DFT results

Z phase (CrTaN)
functional: PBE
bulk elastic modulus: 299 GPa

ZrPtSi [Pnma, No. 62]
functional: PBE
bulk elastic modulus: 185 GPa

PrOs3B2 [P6/mmm, No. 191]
functional: PBE
bulk elastic modulus: 248 GPa

LiPbF3 [R-3, No. 148]
functional: r2SCAN+rVV10
bulk elastic modulus: 21 GPa